Q: What does DFT (r2SCAN) give for orthorhombic GaGeLaO5 (021) (space group Pbam, #55)?
A: The ionization potential is 6.6 eV.

Task: estimate the a learned potential, harmonic, on a structure that the potential relaxed and DFT didn't result for Na4SrFe3P4O16 (space group P2/m).
Answer: lowest optical phonon at Γ (negative if imaginary) by a learned potential -19 cm⁻¹, highest phonon at Γ without the LO shift by a learned potential 1177 cm⁻¹, lowest phonon among the waves that double the cell (negative if imaginary) by a learned potential -44 cm⁻¹, most imaginary phonon (negative, or 0 if there is none) by a learned potential -44 cm⁻¹ and top of the phonon spectrum by a learned potential 1190 cm⁻¹

Task: estimate the DFT (r2SCAN) result for VNiH3 (space group Cmcm).
Answer: formation energy -0.1 eV per atom

Task: estimate the r²SCAN+U result for tetragonal GeO6TiV (space group P-421m, #113).
Answer: formation energy -2.5 eV per atom

Q: What does DFT (r2SCAN) give for MgZn2-type Os2Tm?
A: The formation energy is -0.4 eV per atom.

Q: What does DFT (r2SCAN) give for tetragonal lithium beryllium zinc arsenide (Li2BeZnAs2) (space group I-42d, #122)?
A: The net magnetic moment is 0.0 μB per atom.

Task: estimate the r²SCAN's bands fitted to HSE06's (with spin-orbit coupling) result for Cu2MoO4 (space group P2/c) (temperature: 900, bands: hse06, carriers: holes, doping: 19).
Answer: band gap of the bands used, in HSE06 with spin-orbit coupling 2.13 eV

Task: estimate the r²SCAN+U result for monoclinic lutetium copper iron oxide (Lu2CuFeO6) (space group P21/c, #14).
Answer: density 8.72 g/cm³ and energy above competing phases 39 meV/atom

Task: estimate the DFT (r2SCAN) result for the (010) surface of V7WO16 (space group Fmmm).
Answer: surface energy 0.7 J/m²

Task: estimate the hybrid DFT (HSE06) result for rhombohedral GeScTe3 (space group R-3, #148).
Answer: calculated least direct gap 1.57 eV

Task: estimate the DFT (r2SCAN) result for hexagonal AsSiV2 (space group P-6m2, #187).
Answer: root-mean-square Fermi velocity 2.29 10⁵ m/s

Task: estimate the DFT (r2SCAN) result for monoclinic titanium tin oxide (Ti2Sn8O5) (space group P21, #4).
Answer: net magnetic moment 0.0 μB per atom

Task: estimate the perturbation theory (r²SCAN) result for tetragonal zinc gold indium telluride (Zn2AuInTe4) (space group I-42m, #121) (temperature: 600, bands: hse06, carriers: holes, doping: 19).
Answer: electronic permittivity, as AMSET was given it 10.5

Task: estimate the an independent-particle absorption spectrum (r²SCAN, shifted to HSE06's gap) result for orthorhombic strontium gold oxide (Sr2AuO3) (space group Cmcm, #63).
Answer: calculated height of the onset of absorption above the band gap 0.15 eV, birefringence at 589 nm 0.230 and refractive index at 589 nm 2.41

Task: estimate the HSE06+D3 result for CuAlTe2 (space group I-42d).
Answer: volume 26 Å³ per atom

Q: What does DFT (r2SCAN) give for tetragonal B2Se4Zn (space group I-4, #82)?
A: The density is 5.11 g/cm³, the energy above competing phases is 55 meV/atom and the cohesive energy is 3.76 eV/atom.